Crystal & Space group & Case & Method & Result \\
\hline
MgCdTeSe & R3m & - & an optimally tuned hybrid (PBE-based) & optimally tuned short-range exact-exchange fraction 34.0 %; Wannier spread Ω of the orbital used for tuning 3.36 Å² \\
Sc3Si5 & P-62m & dilute solid solution of copper & r²SCAN & enthalpy of dissolution per Cu atom -0.44 eV; enthalpy of solution of Cu at saturation 0.05 eV; misfit volume of Cu 2.7 Å³ \\
CaLa4Si3O13 & P63 & - & DD-RSH-CAM with spin-orbit coupling & computed band-gap energy 8.03 eV \\
La2Rh2In & C2/c & elements: metals & r²SCAN & lowest antisite pair formation energy 1.21 eV \\